DFT results

## intermetallic CaMgPb (Pnma, No. 62)
DFT-r2SCAN results
density: 5.42 g/cm³
energy above competing phases: -87 meV/atom
cohesive energy: 2.78 eV/atom
states at Fermi level: 0.04 per eV per atom